27R-SiC: calculated and measured properties

Lattice constant c. Experiment gives 67.86 Å (27R). Calculations give 68 Å with PBEsol, 67.88 Å with HSE06, 67.98 Å with r2SCAN and 68.36 Å with PBE.

Lattice constant a. Experiment gives 3.08 Å (27R). Calculations give 3.073 Å with HSE06, 3.077 Å with r2SCAN, 3.094 Å with PBE and 3.078 Å with PBEsol.

Density. Measurements give 3.21 g/cm³ (27R). Calculations give 3.22 g/cm³ with r2SCAN, 3.24 g/cm³ with HSE06, 3.216 g/cm³ with PBEsol, 3.17 g/cm³ with PBE, 3.24 g/cm³ with r2SCANh and 3.23 g/cm³ with r2SCAN+rVV10.